Calculated properties

Formula	Symmetry	Case	Method	Remark	Substitution energy [eV]
HfZrGe2O8	I-4	substitutional Al impurity at the Ge site (Al_{Ge}) (site 2 of 2), site fraction 1/4	PBE	-	-1.3
Th2N2Se	I4/mmm	substitutional Br impurity at the Se site (Br_{Se}), site fraction 1/5	SevenNet-0 (machine-learned potential)	-	-0.8
Li-Pd-Zn-Sn compound Li2Pd4ZnSn	R-3m	substitutional In impurity at the Zn site (In_{Zn}), site fraction 1/4	PET-OMAD-S (machine-learned potential)	-	-0.1
Cd3Zn3S4Se2	P3m1	P substituting for S (site 1 of 4), 1 in 12	PBE+D3(BJ)	doubtful: it includes the strain energy of another functional's geometry	2.5
K2PdCl4	P4/mmm	Sr substituting for K, 1 in 8	LDA	doubtful: it includes the strain energy of another functional's geometry	-1.9
Hf3Ti2N5 (hafnium titanium nitride)	C2/m	substitutional P impurity at the N site (P_{N}) (site 1 of 3), site fraction 1/15	r2SCAN	doubtful: it includes the strain energy of another functional's geometry	3.3
pyrite-type RuTe2	-	substitutional I impurity at the Te site (I_{Te}), site fraction 1/16	PBE	-	0.8
SiGe	P63mc	substitutional In impurity at the Si site (In_{Si}) (site 2 of 2), site fraction 1/16	PBEsol	-	0.9
K5Te3 (potassium telluride)	P-1	substitutional As impurity at the Te site (As_{Te}) (10-fold site), site fraction 1/12	r2SCAN	doubtful: it includes the strain energy of another functional's geometry	2.5
ZnBi2SnO6 (zinc bismuth tin oxide)	R3	substitutional Ti impurity at the Bi site (Ti_{Bi}) (site 2 of 2), site fraction 1/8	PET-OMat-S (machine-learned potential)	-	-3.5
Mg2GeSiN4	P21	substitutional B impurity at the Si site (B_{Si}), site fraction 1/4	MACE-MPA-0 (machine-learned potential)	-	2.9
GaAlAs2 (gallium aluminum arsenide)	P3m1	substitutional Mg impurity at the Al site (Mg_{Al}) (site 2 of 2), site fraction 1/8	PET-MAD-S 1.6+D3(BJ) (machine-learned potential)	-	0.5
PtIn2	Fm-3m	Sb substituting for In, 1 in 16	PBE	-	0.2
Pd2Ni2SiGe3	Pm	substitutional As impurity at the Si site (As_{Si}), site fraction 1/4	r2SCAN+rVV10	doubtful: it includes the strain energy of another functional's geometry	0.4
ZrTiN2 (zirconium titanium nitride)	R-3m	substitutional vanadium impurity at the Ti site, site fraction 1/7	PBEsol	-	1.6
Hf2GaSb3	P-4m2	Pb substituting for Ga, 1 in 4	r2SCAN+rVV10	doubtful: it includes the strain energy of another functional's geometry	1.2
ε-GaTe	P-6m2	Pb substituting for Ga (site 1 of 2), 1 in 16	PBE+D3(BJ)	-	1.3
cubic perovskite SrTiO3	-	substitutional N impurity at the O site (N_{O}), site fraction 1/24	SevenNet-0+D3(BJ) (machine-learned potential)	-	4.8
Hf2S (hafnium sulfide)	P63/mmc	substitutional P impurity at the S site (P_{S}), site fraction 1/8	PBE	-	0.4
Hf-Cu-Al compound Hf2CuAl3	R-3m	substitutional Pb impurity at the Al site (Pb_{Al}), site fraction 1/12	LDA	doubtful: it includes the strain energy of another functional's geometry	1.8
LiRh2Si2	P4/mbm	In substituting for Si, 1 in 12	LDA	doubtful: it includes the strain energy of another functional's geometry	1.2
Ge5SiN8	R-3m	substitutional B impurity at the Ge site (B_{Ge}) (4-fold site), site fraction 1/10	MACE-MPA-0 (machine-learned potential)	-	0.7
Ag	-	Au substitutional (Au_{Ag}), site fraction 1/27	PET-OMat-S (machine-learned potential)	-	-0.2
Nb2AsP	P1	substitutional Mo impurity at the Nb site (Mo_{Nb}) (site 2 of 4), site fraction 1/12	AM05	doubtful: it includes the strain energy of another functional's geometry	0.9
Ag-Al compound AgAl5	C2/m	substitutional Pd impurity at the Ag site (Pd_{Ag}), site fraction 1/6	PBEsol	-	-1.6
GaAlP2	P-4m2	Cd substituting for Ga, 1 in 8	MACE-MPA-0 (machine-learned potential)	-	0.7
rutile-type SiO2	-	substitutional Ge impurity at the Si site (Ge_{Si}), site fraction 1/8	RPBE	doubtful: it includes the strain energy of another functional's geometry	3.3
Ga3AlAsP2Sb	Aem2	substitutional Be impurity at the Al site (Be_{Al}), site fraction 1/4	r2SCAN+SOC	doubtful: it includes the strain energy of another functional's geometry	0.9
Mg2SnCdSe4 (magnesium tin cadmium selenide)	P4/mmm	substitutional Al impurity at the Cd site (Al_{Cd}), site fraction 1/4	PBEsol	-	-0.1
CuAu-I AlInAs2	-	substitutional Zn impurity at the In site (Zn_{In}), site fraction 1/8	LDA	doubtful: it includes the strain energy of another functional's geometry	0.6
TaNb2CN2	P3m1	substitutional Bi impurity at the Nb site (Bi_{Nb}) (next to 6 N), site fraction 1/8	PBEsol	-	6.8
Na2AlInSi4O12	C2	Li substituting for Na (site 2 of 2), 1 in 4	PBE	-	-0.2